DFT results

| formula | symmetry | theory | mean atomic volume [Å³/atom] |
|---|---|---|---|
| monoclinic Li5FeSi2O8 | No. 5 | r2SCAN+U | 10.4 |
| cubic CuMn2S4 | No. 227 | DFT-r2SCAN | 17.3 |
| monoclinic SrCuIrO6 | No. 5 | DFT-r2SCAN | 13.5 |
| orthorhombic BaMg2P2 | No. 70 | r2SCAN+rVV10 | 25.2 |
| Rb2CaPaSe4 | P2/m | r2SCAN+rVV10 | 31.4 |
| BaAg2ZnAl | Imm2 | DFT-r2SCAN | 23.5 |
| monoclinic MnRh2Zn6 | No. 12 | DFT-r2SCAN | 13.8 |
| monoclinic AlSnBrCl4 | No. 12 | r2SCAN+rVV10 | 32.5 |
| hexagonal HfZr6Bi2 | No. 189 | DFT-r2SCAN | 23.8 |
| orthorhombic CrO(SO4) | No. 62 | r2SCAN+U | 11.2 |
| orthorhombic HfPt2Cu | No. 59 | DFT-r2SCAN | 15.5 |
| tetragonal Ta2NbW | No. 123 | DFT-r2SCAN | 17.4 |